Calculated properties

## vacant O site near the interface of amorphous Al$_{2}$O$_{3}$ on bixbyite-phase In$_{2}$O$_{3}$(001), 4.7 Å deep in bixbyite-phase In$_{2}$O$_{3}$, relative to interface 1
TASK results
remark: one site in one model; the same calculation in HSE06 missed its lab check
transition level above valence band of bixbyite In2O3 (+2/+1): 2.10 eV
transition level above valence band of bixbyite In2O3 (+1/0): 2.22 eV